According to r2SCAN, Ca4Zr3O10 (space group Pbca) has a net magnetic moment μ of 0.00 μB per atom.
According to r2SCAN, Lu7Nb8WC16 (space group P-1) has a net magnetic moment μ of 0.00 μB per atom.
According to r2SCAN, ordered Hf0.5Ti1.5N (space group Amm2) has a net magnetic moment μ of 0.00 μB per atom.
According to r2SCAN, Ba3Rh(CN)3 (space group P63/m) has a net magnetic moment μ of 0.00 μB per atom.
According to HSE06, SrGeSe2 (space group P21/c) has a net magnetic moment μ of 0.00 μB per atom.
According to r2SCAN, RuIr2 (space group Immm) has a net magnetic moment μ of 0.00 μB per atom.
At the r2SCAN+rVV10 level, Ag8Cd4HfSi3Te8Se8 (space group C2) shows a net magnetic moment μ of 0.00 μB per atom.
At the r2SCAN level, In3Al8AsP12 (space group P1) shows a net magnetic moment μ of 0.00 μB per atom.
According to PBEsol, HfZr4C5 (space group I4/mmm) has a net magnetic moment μ of 0.00 μB per atom.
According to r2SCAN, Mn3Ge5 (space group P-4n2) has a net magnetic moment μ of 0.01 μB per atom.
According to r2SCAN, Na23Ba6Ag (space group Fm-3m) has a net magnetic moment μ of 0.00 μB per atom.
At the r2SCAN+rVV10 level, Ca2AuN (space group Cmcm) shows a net magnetic moment μ of 0.00 μB per atom.
At the r2SCAN+U level, Sr2MoO5 (space group P1) shows a net magnetic moment μ of 0.00 μB per atom.
According to r2SCAN, Ba5Ge2N6 (space group P212121) has a net magnetic moment μ of 0.00 μB per atom.
According to r2SCAN, Ho2Pd2Pb (space group P4/mbm) (remark: 4f moments left out) has a net magnetic moment μ of 0.00 μB per atom.
According to r2SCAN, VAlB (space group Cmcm) (remark: the magnetic order is undecided) has a net magnetic moment μ of 0.08 μB per atom.